Simulation summary

| Formula | Symmetry | Case | Theory | Result |
|---|---|---|---|---|
| ZnHgSTe | P2, No. 3 | Bi dopant on a Te site (next to 1 Hg and 3 Zn), 1/6 substitution | r2SCAN+D3(BJ) | lattice constant a 7.426 Å; lattice parameter b 4.158 Å; unit-cell edge length c 9.608 Å; average distance from the dopant site to its 4 nearest neighbors 2.781 Å; ΔV_atom/V_atom 1.575 % |
| Al₃CuY₃Si₂ | P31m, No. 157 | Sn dopant on an Al site, 1/9 substitution | r2SCAN | lattice constant a 6.976 Å; unit-cell edge length c 4.166 Å; average distance from the dopant site to its 6 nearest neighbors 2.856 Å; ΔV_atom/V_atom 1.455 % |
| Ga₇Ag | Fm3̄m, No. 225 | Al dopant on a Ga site (next to 12 Ga), 1/28 substitution | r2SCAN | lattice constant a 8.242 Å; average distance from the dopant site to its 12 nearest neighbors 2.884 Å; ΔV_atom/V_atom -0.424 % |
| TaNb5C6 | P-3m1 | Si substituting for C (site 3 of 3), 1 in 24 | r2SCAN | lattice constant a 3.188 Å; unit-cell edge length c 15.63 Å; average distance from the dopant site to its 6 nearest neighbors 2.427 Å; ΔV_atom/V_atom 2.071 % |
| Ga₂Zn₃Se₆ | R3, No. 146 | Li dopant on a Zn site, 1/9 substitution | r2SCAN | lattice constant a 6.887 Å; unit-cell edge length c 19.30 Å; average distance from the dopant site to its 4 nearest neighbors 2.479 Å; ΔV_atom/V_atom 0.134 % |
| Al₅Cu₃NiCo | P4mm, No. 99 | Ga dopant on an Al site (site 5 of 5), 1/20 substitution | r2SCAN | lattice constant a 2.911 Å; unit-cell edge length c 14.60 Å; average distance from the dopant site to its 14 nearest neighbors 2.687 Å; ΔV_atom/V_atom 0.049 % |
| SnPb₆Se₄Te₃ | Cm, No. 8 | Sb dopant on a Pb site (site 3 of 6), 1/18 substitution | PBEsol | lattice constant a 7.618 Å; lattice parameter b 4.382 Å; unit-cell edge length c 25.33 Å; average distance from the dopant site to its 6 nearest neighbors 2.998 Å; ΔV_atom/V_atom -0.382 % |
| CdZn7S6Te2 | P3m1 | - | HSE06 | lattice constant a 4.004 Å; unit-cell edge length c 26.26 Å |
| Ni₃CrS₄ | P4̄3m, No. 215 | Cl dopant on a S site, 1/16 substitution | PBEsol | lattice constant a 5.129 Å; average distance from the dopant site to its 4 nearest neighbors 2.311 Å; ΔV_atom/V_atom 0.276 % |
| In₈PdCa₂ | P4/mmm, No. 123 | Ti dopant on a Ca site, 25% Ti doping | PBEsol | lattice constant a 4.620 Å; unit-cell edge length c 11.83 Å; average distance from the dopant site to its 13 nearest neighbors 3.184 Å; ΔV_atom/V_atom -3.498 % |
| AlVSc₂O₆ | R3, No. 146 | Ge dopant on an Al site, 1/4 substitution | r2SCAN | lattice constant a 5.144 Å; unit-cell edge length c 13.63 Å; average distance from the dopant site to its 6 nearest neighbors 1.910 Å; ΔV_atom/V_atom 0.903 % |
| niobium tetratelluride | C2/c, No. 15 | Sn dopant on a Nb site, 1/6 substitution | PBEsol | lattice constant a 9.263 Å; lattice parameter b 9.161 Å; unit-cell edge length c 6.946 Å; average distance from the dopant site to its 8 nearest neighbors 3.136 Å; ΔV_atom/V_atom 2.553 % |
| Rb2NaP | P63/mmc | - | r2SCAN | lattice constant a 5.301 Å; unit-cell edge length c 11.14 Å; theoretical density 2.755 g/cm^3; nearest-neighbor distance averaged over all atoms 3.307 Å; minimum interatomic distance 3.061 Å |
| Pt₃Ti₂ | Fmmm, No. 69 | - | r2SCAN | lattice constant a 4.688 Å; lattice parameter b 4.696 Å; unit-cell edge length c 14.27 Å; theoretical density 14.39 g/cm^3; nearest-neighbor distance averaged over all atoms 2.652 Å; average distance d_avg from Ti to the 14 nearest atoms 2.930 Å |
| HfS3 | P21/m | Al substituting for S (site 2 of 3), 1 in 24 | r2SCAN+D3(BJ) | lattice constant a 4.970 Å; lattice parameter b 3.591 Å; unit-cell edge length c 8.867 Å; average distance from the dopant site to its nearest neighbor 2.190 Å; ΔV_atom/V_atom -3.152 % |
| NiSc₂ | Fd3̄m, No. 227 | Co dopant on a Ni site, 1/8 substitution | r2SCAN | lattice constant a 12.05 Å; average distance from the dopant site to its 12 nearest neighbors 2.858 Å; ΔV_atom/V_atom -0.415 % |